Simulation summary

Within rVV10, a sheet of Sn2ZnO3 [#31] (1 layer) is found to have an ionisation energy of 5.44 eV.